Computed values

* tetragonal niobium germanide (Nb4Ge3) in I4/mcm: DFT-r2SCAN atomic volume 18 Å³/atom
* trigonal SrSn2Sb2As4 in P-3m1: DFT-r2SCAN atomic volume 27 Å³/atom